Computed values

Calculations on the reaction [C2H3O2]* + HfCp2Cl2 → Cl* + [C2H3O2]Hf(C5H5)2Cl (HfCp2Cl2 = dichlorobis(cyclopentadienyl)hafnium) at a full inhibitor layer of acetic acid (bound by AcOH + OH* → C2H3O2* + H2O; 3.4 per nm²) on amorphous SiO₂ with 4.1 OH/nm² (1.45 nm² surface unit cell) with optB88-vdW//r2SCAN+rVV10 (remark: not checked against measurements; a spectator ligand has slipped on or left its metal; from a constrained structure, not a true saddle; one patch of a glass that a learned potential made; the slab has a lower form) yield a transition-state energy relative to the separated reactants of 1.04 eV and an E_a from the adsorbed state of 2.21 eV.